Computed values

Mo at the (20-21)[1-210] symmetric tilt grain boundary in hcp Ru, substituting for Ru, 1.39 solute atoms per nm²
functional: DFT (r2SCAN)
shortest Mo-Ru distance: 2.67 Å
Bader charge of the Mo solute: 0.84 e
expansion normal to the boundary, relative to the clean one: 0.02 Å